Task: estimate the PBEsol result for orthorhombic K2O (No. 62).
Answer: hole effective mass (harmonic mean over directions) 3.239 m_0, G_VRH 12.79 GPa, VRH Young's modulus 32.97 GPa, 50th-percentile optical transition energy 6.481 eV and Voigt-Reuss-Hill Poisson ratio ν_VRH 0.289

Q: What does GFN1-xTB (tight binding) give for an ultrathin sheet of WMoS3Se (uniaxially strained in-plane by -2%, normal to a shortest lattice vector)?
A: The hole effective mass (harmonic mean over directions) is 0.854 m_0, the E(ε) − E(0) is 3.719 meV atom⁻¹ and the uniaxial stress as force per unit width (positive for tension) is -1.993 N/m.

Task: estimate the r2SCAN+rVV10 result for trigonal Sn4TiSSe9 (No. 156).
Answer: hole effective mass (harmonic mean over directions) 1.069 m_0, G_VRH 20.46 GPa, VRH Young's modulus 51.00 GPa, C11 116.8 GPa and C12 30.51 GPa

Task: estimate the rVV10 result for triclinic C2H7N3O2 (No. 2) (pressurized to 4 GPa) (remark: doubtful).
Answer: hole effective mass (harmonic mean over directions) 2.755 m_0